DFT results

Mo1 W5 [Cmmm] by DFT (r2SCAN) → L* value 80, CIE a* -2, CIE 1976 b* coordinate 3, chroma C* 4
Y6Si2SbSe3 [C2/m] by r2SCAN+rVV10 → L* value 65, CIE a* 2, CIE 1976 b* coordinate 1, chroma C* 2
Sr2Cu2Ga [Immm] by DFT (r2SCAN) → L* value 83, CIE a* -3, CIE 1976 b* coordinate 9, chroma C* 9
In1 Zn5 [Cmmm] by DFT (r2SCAN) → L* value 92, CIE a* 6, CIE 1976 b* coordinate 0.00, chroma C* 6